Computed values

loss of one ligand from Mo(acac)2* to give Mo(acac)* + acac* on Mo(321), acac: acetylacetonate
functional: RPBE//rev-vdW-DF2
remark: this method puts whole depositions too far uphill
ΔE_rxn (species adsorbed separately): -1.13 eV

*Ru(CH3CH) → *Ru + *CH3CH on Ru(10-15)
functional: rev-vdW-DF2
remark: this method puts whole depositions too far uphill
ΔE_rxn (species adsorbed separately): 0.14 eV